DFT results

Calculations on O$_4$PdRh$_2$ (#227) (at the lattice parameters of CuRh$_2$O$_4$) with PBEsol (remark: doubtful) yield a DOS within ~0.4 eV of E$_F$ of 0.819 states/eV per atom.
With PBEsol, we obtain for AgAuGa$_4$ (#31) (under biaxial strain of +1.6% in the (010) plane, other dimensions fixed) a DOS within ~0.4 eV of E$_F$ of 0.335 states/eV per atom, a strain-induced change in total energy of 4.949 meV per atom and an average in-plane stress (tensile positive) of 2.758 GPa.
Calculations on MgCo6Ge3Si3 (P-6m2) (at 6 GPa) with PBE yield a DOS within ~0.4 eV of E$_F$ of 0.505 states/eV per atom.
With LDA, we obtain for Pt$_3$SSe$_7$Ti (#6) (pressurized to 2 GPa) a DOS within ~0.4 eV of E$_F$ of 0.264 states/eV per atom.